Computed values

Formula	Functional	Remark	Static dielectric constant
a-Si–Al–O–N (27.7 at.% Si, 8.8 at.% Al, 53.4 at.% O and 10.2 at.% N)	DFT (r2SCAN)	a learned potential made the glass	5.494
amorphous Ta75La19Zn6 oxide	DFT (r2SCAN)	a learned potential made the glass	18.512